First-principles data

crystal, space group, system, method, remark, result
gas-phase dissociative ionization e⁻ + CF3C≡CF → CF3CC⁺ (rearranged) + F + 2 e⁻, -, parent molecule: tetrafluoropropyne, B2GP-PLYP-D3(BJ)//ωB97X-D3(BJ), this method's mean absolute error is over its lab check's limit, thermodynamic threshold (T = 0 K) 15.77 eV
carbon (C), Fd-3m, "(111) ISF, in-plane biaxial strain of −2% (negative = compressive), periodic array with 47 Å spacing", TASK on r2SCAN geometries, not checked against measurements; a shift away from the gap comes only from the repetition, computed band gap reduction 0.008 eV; VBM shift relative to the perfect crystal 0.048 eV; E_CBM − E_CBM(perfect crystal) 0.040 eV
HNEtMe adsorbed on bare Mo(110), -, "molecular adsorption, coverage 0.89 nm⁻²", r2SCAN+rVV10, -, shortest adsorbate–surface N–Mo distance 2.34 Å; largest Δd(C-N) on adsorption 0.032 Å
ZrO2 (Pca2₁) doped with Ti at 6.25% of the cation sublattice, -, "0 GPa, Zr30Ti2O64 quasirandom supercell, single configuration", r2SCAN+rVV10, -, "ECN of Ti 5.7; d_mean(Ti), bond length 2.005 Å; ECN of Zr 6.7; d_mean(Zr), bond length 2.143 Å; ECN of O 3.4; d_mean(O), bond length 2.131 Å"
reaction of the OH⁻ anion with Ge(GeH3)2(OH)–SiH3 (model compound for SiGe) that cleaves the Ge–Si linkage in water, -, "3 added explicit waters, c(etchant) = 1 mol/L, along the associative path", LC-ωPBE-D3(BJ)/SMD//B3LYP-D4, this method missed its lab check; ωB97M-V's barriers for Ge and SiGe are far above those from measured etch rates, activation free energy at 25 °C (largest rise from the reactants or any earlier minimum) 99.2 kJ/mol; base-10 logarithm of the per-bond Eyring rate in s⁻¹ at 25 °C and an etchant concentration of 1 mol L⁻¹ -4.6
amorphous indium gallium zinc oxide with an atomic ratio of In:Ga:Zn = 1:3:2, -, "Zn atom (neighbours O at 1.92, 1.94, 1.95 and 2.08 Å; nearest metal Zn at 2.80 Å; 2.45 Å from the defect) at interstitial H (charge 0; as H on metal; nearest metals Zn at 1.9 Å, Zn at 2.5 Å, Ga at 2.5 Å, Zn at 2.7 Å and Ga at 3.0 Å)", r2SCAN, a learned potential made the glass; the structure isn't a minimum in HSE06; this form is never the stable one in HSE06, s contribution to the local spin moment in the PAW sphere -0.003 electrons; p contribution to the atom's net spin in its projector augmented-wave (PAW) sphere -0.003 electrons; d contribution to the atomic spin moment inside the PAW sphere 0.003 electrons
"O/TiN(111) (1 ML in bulk-continuation N sites, 1/3 of the O present as OH)", -, "surface Ti atom (bonded to 3 O, and to N of the adsorbate; 0.6 Å above the adsorbate-free surface's top heavy atom) beside adsorbed atomic N, at a coverage of 1.08/nm²", RPBE ΔSCF on r2SCAN+rVV10 geometries, "its lab check passed, but had no case like this; an idealized termination; its calibration, in a metal, may not carry over; a bond of the surface opens", "Ti 2p3/2 BE (vs. EF, one-point calibration to experiment) 455.72 eV"
amorphous InGaZnO4 (cooled at 270 K/ps), -, "O atom (neighbours Ga at 1.83 Å (which has 4 O), Ga at 1.87 Å (4 O), In at 2.16 Å (5 O); 2.41 Å from the defect) at an O vacancy (charge +2; the missing O was bonded to 3 In and 1 Ga; nearest metals In at 2.2 Å, In at 2.3 Å, Ga at 2.3 Å, In at 2.7 Å and In at 3.4 Å), 1 eV broadening, energy scale calibrated to ZnO's measured peak", r2SCAN with half a core hole, such values missed their lab check; a learned potential made the glass; the structure isn't a minimum in HSE06, photon energy at which the O K-edge absorption cross section first reaches 0.25 Mb 532.64 eV; center of gravity of the O K-edge absorption from 528 to 548 eV 538.69 eV; energy position of peak 1 of 2 in the O K-edge X-ray absorption near-edge structure 536.7 eV; energy of the 2nd of 2 peaks in the O K-edge XANES 542.9 eV